Rb2Te5 [C2/m] by r2SCAN and r2SCAN+rVV10 => static ε_r 20
monoclinic Nb₂P₄O₁₅ [P2₁, no. 4] by DFT-r2SCAN => static ε_r 7
Ca3Si2O6(OH)2·2H2O [Cc] by DFT-r2SCAN => static ε_r 8
Li2MnBr4 [Cmmm] by r2SCAN+U and HSE06 => static ε_r 11
monoclinic RbHTeOF₄ [C2/c, no. 15] by DFT-r2SCAN => static ε_r 6
monoclinic strontium cobalt tantalum oxide Sr₃Co₂TaO₉ [C2, no. 5] by r2SCAN+U and HSE06 => static ε_r 50
orthorhombic MgTa₂O₆ (magnesium tantalate) [Pbcn, no. 60] by DFT-r2SCAN => static ε_r 18; vs experiment: MgTa2O6 (P42/mnm): static permittivity 30.3 (ceramic, at microwave frequency)
triclinic Nb(AsF₆)F₄ [P1̄, no. 2] by r2SCAN and r2SCAN+rVV10 => static ε_r 5
orthorhombic Cs₂CrO₄ (cesium chromate) [Pnma, no. 62] by DFT-r2SCAN => static ε_r 7
MoTe4Br [P-1] by r2SCAN and r2SCAN+rVV10 => static ε_r 19
α-cobalt metavanadate by PBEsol+U => static ε_r 17
olivine-type NaErGeO₄ by DFT-r2SCAN => static ε_r 8